Compound	Symmetry	Functional	Result
CaGa$_2$Mg	Fm-3m	PET-OMAD-S (machine-learned potential)	volume 20 Å³/atom
HgPb$_2$SnTe$_4$	P2/m	DFT-LDA	density of states within about 0.4 eV of the Fermi level 0.346 states/eV per atom